DFT results

When pyridine adsorbed on the clean Pt(111) surface (associative (non-dissociative) adsorption at 0.94 nm⁻²) is calculated with r2SCAN+rVV10, the shortest bond from adsorbate C to surface Pt is 2.15 Å, the shortest bond from adsorbate N to surface Pt is 2.13 Å, the largest change in C-C bond length on adsorption is 0.081 Å and the largest change in C-N bond length on adsorption is 0.054 Å.
We ran harmonic transition-state theory on optB88-vdW//rev-vdW-DF2 on SiClF(ads) → SiCl(ads) + F(ads) on Si-terminated RhSi(011) (MnP type, axes b < a < c) (remark: the same calculation in rev-vdW-DF2 missed its lab check on barriers) and found that its log10 of the forward rate constant in s⁻¹ (200 °C) is 8.0, its log10 of the forward rate constant in s⁻¹ (300 °C) is 8.8, its log10 of the forward rate constant in s⁻¹ (400 °C) is 9.4 and its log10 of the backward rate constant in s⁻¹ (300 °C, per site at unit coverages) is 8.8.
When the reaction Hf* + 4 F* + SiBr4(g) → Hf vacancy + HfF3Br(g) + SiFBr3(g) at a top Hf atom (originally bonded to already come out onto the surface, 6.3 Å from its site, and has 6 F) on fluorinated (1̄11)-oriented slab of monoclinic HfO₂ with 18.3 × 10¹⁴ fluorine atoms per cm² (restructured surface, 1.31 nm² supercell) is calculated with rev-vdW-DF2//r2SCAN+rVV10 (remark: r2SCAN+rVV10 missed its lab check on which materials etch; the surface has many rebuilt forms, and lower ones may exist; the surface is metastable, as it has a lower form), the overall reaction energy per atom removed is 1.98 eV.
When a regular O atom near the interface of HfO2/SiO2 on Si(001) (1.0 Å into the amorphous SiO2 from interface 1, the upper (001) face of Si against SiO2, total charge +1, reaction: H in a bond of the channel → H on the interface's O) is calculated with r2SCAN meta-GGA (remark: one path at one site in one model; not checked against measurements), the reverse barrier is 1.12 eV.
When the vacancy–C complex (VSi–CSi) in β-trisilicon tetranitride (charge state 0, total spin 1, approximate point group C1) is calculated with r2SCAN on HSE06 geometries (remark: the ground state is unsure), the net spin on all the C atoms is 0.00 electrons, the net spin on all the N atoms is 1.97 electrons and the net spin on all the Si atoms is 0.03 electrons.
When dissociative electron attachment to gas-phase RhCl₂(OH) yielding RhCl(OH)⁻ + Cl is calculated with CCSD(T)//ωB97X-D3(BJ) (remark: not checked against measurements; some of this molecule's thresholds have a large triples correction; a ground state's spin is unsure), the thermochemical threshold energy at 0 K is -0.31 eV.
When a zero-bias MIM junction of FE ZrO₂(111) (Pca2_1) with Ru(0001) on both sides (6 cation planes thick, hcp Ru strained to fit the film, abrupt single-domain model, polarization counted from cubic fluorite, polarized from bottom to top, with one O vacancy in the outermost layer at the top interface, one per 46 Å², neutral cell, planes counted from the interface that the polarization points away from) is calculated with r2SCAN+rVV10 (remark: not checked against measurements), the defect-induced band shift relative to the Fermi level in cation plane 1 is -0.03 eV, the defect-induced band shift relative to the Fermi level in cation plane 2 is -0.06 eV, the defect-induced band shift relative to the Fermi level in cation plane 3 is -0.10 eV, the defect-induced band shift relative to the Fermi level in cation plane 4 is -0.12 eV, the defect-induced band shift relative to the Fermi level in cation plane 5 is -0.13 eV and the defect-induced band shift relative to the Fermi level in cation plane 6 is -0.02 eV.
When the reaction Ru(PhEt)(Et-chd) → Ru(PhEt)* + Et-chd (Ru(PhEt)(Et-chd) = (1-ethyl-1,4-cyclohexadiene)(ethylbenzene)ruthenium) at a full inhibitor layer of butylphosphonic acid (bound by BuPO3H2 + OH* → PC4H10O3* + H2O; 3.4 per nm²), less one molecule per cell, on amorphous SiO2 with 4.1 OH per nm² (1.45 nm² cell, gas at 10 Pa) is calculated with transition-state theory on rev-vdW-DF2//r2SCAN+rVV10 (remark: not checked against measurements; from a constrained structure, not a true saddle; one patch of a glass that a learned potential made; the constraint may raise the top; the separated products may be too high; the slab has a lower form; the true top may be higher; with estimated vibrations), the log10 of the net rate per site in s⁻¹, ignoring competing reactions (150 °C) is -32.1, the log10 of the net rate per site in s⁻¹, ignoring competing reactions (250 °C) is -26.3 and the log10 of the net rate per site in s⁻¹, ignoring competing reactions (350 °C) is -22.4.